sinoite (disilicon dinitride oxide), platinum atom occupying a silicon lattice site by DD-RSH-CAM -> d_min(Pt–O), q = +2 1.80 Å, Pt dopant offset from the lattice site at q = +2 0.20 Å, d_min(Pt–O), q = +1 1.87 Å, Pt dopant offset from the lattice site at q = +1 0.28 Å, d_min(Pt–O), q = 0 1.93 Å, Pt dopant offset from the lattice site at q = 0 0.37 Å